{"formula": "GaAs (gallium(III) arsenide)", "case": "Mo hopping between interstitial positions, neutral", "xc": "HSE06", "remark": "If the spin changes on the way, to 4 unpaired electrons, the barrier in r2SCAN could be as low as 1.26 eV; If the spin changes on the way, to 4 unpaired electrons, the barrier in HSE06 could be as low as 1.27 eV; If the spin changes on the way, to 2 unpaired electrons, the barrier in r2SCAN in the smaller cell could be as low as 1.69 eV", "migration barrier (in all three dimensions) [eV]": 2.16}
{"formula": "Cu2O (dicopper oxide)", "case": "Li hopping between interstitial positions, cuprite, +1 charge state", "xc": "RPA+ on HSE06's orbitals", "remark": "this method missed its lab check", "migration barrier (in all three dimensions) [eV]": 0.07}
{"formula": "Y2O3", "case": "F migration by the vacancy mechanism, bixbyite, on O's site, paired with a vacancy of O, charge +3", "xc": "RPA+ on HSE06's orbitals", "remark": "The guest and the vacancy have formal charges of one sign, so they may repel, and be kept together only by the definition; this method missed its lab check", "migration barrier (in all three dimensions) [eV]": 1.19}
{"formula": "BAs", "case": "K migration by the interstitial mechanism, zinc-blende, charge +1", "xc": "RPA+ on HSE06's orbitals", "remark": "this method missed its lab check", "migration barrier (in all three dimensions) [eV]": 1.32}
{"formula": "ordered In0.5Ga0.5As", "case": "Ru hopping between interstitial positions, ordered zinc-blende, +1 charge state, unpaired electrons: 1", "xc": "RPA+ on HSE06's orbitals", "remark": "The search reached its limit of time before it had tried every likely hop, so a lower path is likelier than usual; The program warned of gap_may_close", "migration barrier (within the (0 0 1) plane) [eV]": 0.58}
{"formula": "AlAs", "case": "In migration by the interstitial mechanism, zinc-blende, charge +1", "xc": "r2SCAN", "migration barrier (in all three dimensions) [eV]": 0.69}
{"formula": "GaSb (gallium antimonide)", "case": "Au hopping between interstitial positions, +1 charge state", "xc": "HSE06", "migration barrier (in all three dimensions) [eV]": 0.33}
{"formula": "gamma′-Fe3PdN", "case": "N vacancy migration, path: the easiest", "xc": "r²SCAN on a learned potential's paths", "migration barrier [eV]": 2.79}